Simulation summary

TbOsGa3 in Pm-3m, cubic / r2SCAN / density: 10.63 g/cm³ / energy above competing phases: 8 meV/atom / states at Fermi level: 0.38 per eV per atom